Simulation summary

CaF2 (space group Fm-3m), interstitial N | r2SCAN (remark: the guest may have taken a host atom's site) | net atomic charge of N from Bader analysis, defect charge state -3: -1.87 e
RhSi (space group No. 62), bound O–vacancy pair, with the vacancy on the Rh site,, O adjacent to 3 Si | r2SCAN | q_Bader(O): -1.74 e | volume of the O atom's Bader basin: 11.4 Å³
hydroxylated (0001) surface of wurtzite ZnO with 5.6 bridging OH groups per nm², N atom (in C6H6N; bonded to H and C, and to Zn of the surface) of the adsorbed product of the step OH* + aniline → NHPh* + H2O, surface coverage 0.92 nm⁻² | PBEsol ΔSCF on r²SCAN+rVV10 geometries (remark: not checked against measurements; the slab has an unscreened polarization field; the product may have lower forms) | shift in nitrogen 1s binding energy from that of nitrogen bonded to 2 H and C in gaseous aniline: -4.36 eV
gaseous Pt(OH)2⁺, doublet, cation of: dihydroxoplatinum | PBE0-D3(BJ)//ωB97X-D3(BJ) (remark: a ground state's spin is unsure) | ΔE_elec (quartet − doublet): 0.03 eV
anatase (TiO2)_8 containing 6 substitutional Zr at Ti positions, one SQS supercell, lattice and ions fully relaxed | r²SCAN+rVV10 (remark: this method missed its lab check; these methods wrongly put other TiO2 phases below rutile) | total energy with respect to the rutile phase: 3.8 meV per formula unit
Al substituting for Ti at the coincidence interface of C54 TiSi2(001) with two sheets of graphene, one solute atom per 0.59 nm², matched at 1:4 surface cells, rotated by 0.1°, graphene strained by -2.8% and -3.4%, with a the shortest axis and c the longest | r²SCAN+rVV10 (remark: not checked against measurements; an idealized interface, with no sites tried inside the graphene; the solute relaxes over 1 Å off that site) | ΔE_seg for the lowest-energy segregation site, bulk TiSi2 substitutional reference (negative = attractive): -1.66 eV
the reaction Ta((CH3)3CN)(NH)* → Ta((CH3)3CNH)N* on N-terminated ε-TaN(10-11) | rev-vdW-DF2 | N-H separation at the saddle point for the dissociating bond: 1.34 Å | transition-state N–H distance for the bond being formed: 1.45 Å | ν‡ (magnitude of the imaginary frequency, fixed slab): 1550 cm^-1 | net Bader charge of the adsorbate at the transition state: -0.14 e | change in forward activation energy on including zero-point energy: -0.11 eV
clean Si(001)-2×1, strained by +3.0% in its plane, reaction PH3(g) → PH2* + H* (dissociative adsorption) at the two atoms of one dimer (bare Si and bare Si), 2.51 nm² cell | HSE06-D3(BJ)//r²SCAN+rVV10 (remark: not checked against measurements) | adsorption energy of the reactant before it reacts (negative values mean binding): -1.39 eV | reaction energy relative to the separated reactants: -2.47 eV
the reaction CH3NCH* → CH3N* + CH* on Si-terminated C49-TiSi2(021) (axes a < c < b) | harmonic transition-state theory on rev-vdW-DF2 (remark: this method missed its lab check on barriers) | log10 of the forward rate coefficient in s⁻¹ at 200 °C: 6.3 | log10 of the forward rate coefficient in s⁻¹ at 300 °C: 7.4 | log10 of the forward rate coefficient in s⁻¹ at 400 °C: 8.2 | lg(k_rev/s⁻¹) at 300 °C, site-normalised, unit coverages: -2.3
gaseous HfFCl2, name: dichlorofluorohafnium | ωB97M-V//ωB97X-D3(BJ) (remark: not checked against measurements) | VIE: 8.14 eV | adiabatic ionisation energy: 7.86 eV | vertical first electron affinity: 1.29 eV | adiabatic electron affinity: 1.34 eV | vertical electron detachment energy of the anion: 1.47 eV
otherwise clean GaAs(110), reaction CH3* + H* → CH4(g) (recombinative desorption) at two top atoms that surface each other across a trough (Ga-CH3 and As-H), 1.35 nm² cell | r²SCAN+rVV10 | TS distance between the C and H atoms that become bonded: 1.54 Å | transition-state interatomic distance of the Ga–C bond broken in the reaction: 2.17 Å | transition-state interatomic distance of the As–H bond broken in the reaction: 1.79 Å | νi(TS), lower bound: 1219 cm^-1
cubic BAs (space group F-43m), Mg on B's site | DD-RSH-CAM (remark: a further charge may be stable; this method missed its lab check) | q_max (stable charge states): 0.00 e | lowest thermodynamically stable charge state: -1 e
NbP (space group No. 109) | r2SCAN | bulk electronic density of states at EF: 0.0450 states/(eV atom)
a-In-Ga-Zn-O (In:Ga:Zn = 10:1:1) containing an H_i defect, model 2 (177 atoms/cell) | DD-PBE0 + transition-state theory with r²SCAN prefactors (remark: a learned potential made the glass; the activation energy is too high, to judge by measurements) | diffusion activation energy of the defect (charge state +1, 100–400 °C): 1.64 eV | log10 of the diffusion prefactor in cm²/s (charge +1, 100 to 400 °C): 0.4
manganese substituted for cobalt at the Σ11 (113)[1-10] symmetrical tilt grain boundary in fluorite-structured CoSi2, one solute per 0.94 nm² of boundary area | r2SCAN (remark: not checked against measurements; the fracture surfaces are metastable; the host has moments that may be an artifact) | Rice-Wang change in work of separation per solute atom, solute left in its as-cleaved position (negative if embrittling): -0.43 eV | ΔW_sep (solute at its as-cleaved surface site): -0.07 J/m^2 | surface binding energy of the solute with respect to a substitutional site in bulk CoSi2, solute left in place on cleavage, negative for binding: -1.53 eV
the first intermediate in the aqueous oxidation of the Ga-P bond of GaCl2(H2O)-PH2 (a cluster model of GaP) by H2O2, 3 further explicit waters, etchant at 1 mol/L, multistep oxidation; at this point: with the bond whole and no new group other than water on the metal after the oxidant has split | B3LYP-D4/C-PCM | Ga–P distance to the leaving group: 2.369 Å
surface step RuCl2(CO)3* + Si* → RuCl(CO)3* + SiCl* on the (0001) face of ruthenium | rev-vdW-DF2 (remark: this method missed its lab check; only an estimate, as no saddle converged; further bonds break past the saddle) | Ea relative to separately adsorbed reactants: 0.56 eV
β-Si3N4(0001) with 6.0 NH2 and 6.0 NH per nm², etch step (*N)2(*NH)SiF + HF(g) → (*N)2SiF2···*NH2 (HF adding across the Si-N back bond (to *NH)), 1.50 nm² cell | r²SCAN+rVV10 | length of the newly formed Si-F bond in the product: 1.71 Å | length of the newly formed N-H bond in the product: 1.03 Å
Si(001) with an overlayer of HfO2, O atom (bonded to 2 Si at 1.59 to 1.67 Å with an angle of 144°; 1.6 Å from the defect's centre; 0.2 Å into the Si from the interface) at a Si dangling bond (backed by two Si and one O) (charge +1; 1.1 Å into the Si from the interface) in a stack | HSE06 ΔSCF (remark: atoms' shifts narrowly missed their lab check; one small model of the interface; includes this model's interface dipole) | O 1s binding energy shift relative to the average inside the defect-free amorphous HfO2: 1.36 eV
*Rh(CH2CHCHCH2) → *Rh(CH2CHCCH2) + *H over Rh(111) | harmonic transition-state theory on r²SCAN+rVV10//rev-vdW-DF2 (remark: the same calculation in rev-vdW-DF2 missed its lab check on barriers; the slab's lower magnetic state isn't used) | log10 of the forward rate coefficient in s⁻¹ at 200 °C: 7.9 | log10 of the forward rate coefficient in s⁻¹ at 300 °C: 8.8 | log10 of the forward rate coefficient in s⁻¹ at 400 °C: 9.4 | lg(k_rev/s⁻¹) at 300 °C, site-normalised, unit coverages: 6.1
gas-phase ion-pair formation e⁻ + InMe2(PH3) → InMe(PH3)⁺ + CH3⁻ + e⁻ | ωB97M-V//ωB97X-D3(BJ) (remark: not checked against measurements) | reaction threshold energy from thermochemistry at 0 K: 7.99 eV
Ar + Br system (two neutral atoms in free space), most stable electronic state found, E = 0 for the dissociated atoms | scalar-relativistic ωB97M-V (remark: not checked against measurements) | interaction energy at a separation of 1.8 Å: 6.979 eV | interaction energy at a separation of 2 Å: 3.454 eV | interaction energy at a separation of 2.2 Å: 1.652 eV | interaction energy at a separation of 2.4 Å: 0.754 eV | interaction energy at a separation of 2.6 Å: 0.318 eV | interaction energy at a separation of 2.8 Å: 0.113 eV
gaseous SF5Cl, name: chloropentafluorosulfur | ωB97M-V//ωB97X-D3(BJ) | Cl 3p contribution to the orbital occupied by the extra electron at the optimized anion geometry: 38 % | F 2p contribution to the orbital occupied by the extra electron at the optimized anion geometry: 29 % | S 3s contribution to the orbital occupied by the extra electron at the optimized anion geometry: 22 % | S 3p contribution to the orbital occupied by the extra electron at the optimized anion geometry: 8 % | √⟨r²⟩ of the excess-electron orbital at the anion's equilibrium structure: 1.9 Å
Si2N2O (space group No. 36), B substitutional on Si, lowest formation energy configuration for each q | r2SCAN (remark: not checked against measurements) | (1-/0) defect level above the top of the valence band: 0.60 eV | pressure coefficient of the (0/-1) charge transition level with respect to the valence band edge: 19 meV/GPa | d[EC − ε(0/-1)]/dP: 47 meV/GPa
second transition state in the aqueous cleavage of the B-O bond of B(OH)2-OH by H2O2 (keeping its O-O bond), 3 further explicit waters, etchant at 1 mol/L, associative path; at this point: H transfer | B3LYP-D4/C-PCM | B–O distance to the leaving group: 1.516 Å | absolute value of the imaginary frequency: 564 cm^-1
near-interface trivalent silicon (two Si back bonds, one O back bond), HfO2/SiO2 bilayer on Si(001), 0.6 Å into the Si from interface 1, the upper (001) face of Si against SiO2, total charge 0, reaction: Si-H + H′2 → Si-H′ + HH′ | r²SCAN+rVV10 (remark: one path at one site in one model; more than one step, with one saddle converged; the same calculation in HSE06 missed its lab check) | transition-state energy relative to the isolated neutral passivated site and gas-phase H2: 2.25 eV
monoclinic ZrO2 (space group P21/c), C on O's site next to a vacancy of O, charge -1, spin 1/2, on the O site with 4 Zr at a mean 2.21 Å and the O site with 3 Zr at a mean 2.09 Å, about C1 symmetry, nucleus: Zr with 5 O at 2.11 to 2.20 Å and 1 C at 2.12 Å, 4.15 Å from the atom with the most spin | PBEsol on HSE06 geometries (remark: not checked against measurements; the sign means little, as η is near 1) | ⁹¹Zr quadrupole coupling constant CQ: 58.4 MHz
N + Te system (two neutral atoms in free space), lowest-energy state found, classical scattering from the repulsive branch, N incident on Te at rest, as a function of laboratory energy | scalar-relativistic r²SCAN (remark: not checked against measurements) | nuclear stopping cross-section εn at an incident energy of 111 eV: 61.4 eV Å² | nuclear stopping cross-section εn at an incident energy of 333 eV: 106 eV Å² | nuclear stopping cross-section εn at an incident energy of 1110 eV: 169 eV Å² | nuclear stopping cross-section εn at an incident energy of 3329 eV: 225 eV Å²
SiC (space group No. 186), substitutional Se on the Si site at the (6,2) double Shockley stacking fault on the (0001) plane, 4H structure, Zhdanov indices listed towards the silicon face, 0 charge state, its cubic site in the unfaulted crystal taken as zero | r²SCAN (VASP) (remark: not checked against measurements; a lower structure may be missing) | segregation energy E_seg (negative if favorable) in locally cubic stacking, 0.9 Å from the fault center on the anion-face side: 0.039 eV | E_site at d = 1.6 Å from the fault center (cation-face side, cubic layer): 0.034 eV | segregation energy E_seg (negative if favorable) in locally cubic stacking, 3.5 Å from the fault center on the anion-face side: 0.081 eV | E_site at d = 4.1 Å from the fault center (cation-face side, cubic layer): 0.043 eV | segregation energy E_seg (negative if favourable) in locally hexagonal stacking, 13.5 Å from the fault centre on the anion-face side: 0.284 eV
a-InGaZnO4 at a low density of 4.75 g/cm³, O atom (bonded to 1 In, 1 Ga and 1 Zn; 3.31 Å from the defect) at an O vacancy holding one H (charge +1; as H on metal; the missing O was bonded to 2 In and 1 Ga; nearest metals Ga at 1.9 Å, In at 2.4 Å, In at 2.9 Å, Zn at 3.3 Å and Zn at 4.0 Å) | r2SCAN (remark: not checked against measurements; a learned potential made the glass; without the cell's charged background, about 0.2 eV higher per unit of positive charge; with the core hole its sign may differ) | O 1s binding energy shift in the initial-state approximation, relative to the O mean in the pristine film: 0.27 eV | O 1s BE shift (initial state only, same atom, defective minus pristine): 0.01 eV
rock-salt LuS (space group Fm-3m), r2SCAN structure | LAK | product of bulk resistivity and electron mean free path, ρ₀λ, for constant mean free path: 9.36 ×10⁻¹⁶ Ω m²
α-cristobalite SiO2(101) with 4.9 Q³ silanols/nm², C atom (in C12H29HfN3; bonded to H, N and C) of the adsorbed product of the step O-Hf(NEt2)3* + H → O-Hf(NEt2)2(NEtCHMe)* + H2 (earlier: Hf(NEt2)4 binds at O-H and loses NEt2 as HNEt2), surface coverage 0.61 nm⁻² | HSE06 ΔSCF on r²SCAN+rVV10 geometries (remark: its lab check passed, but had no case like this; the product may have lower forms; about the mean of a spin-split line) | C 1s binding energy (referenced to the vacuum level of the adsorbate-free surface, calibrated to one measured line): 289.95 eV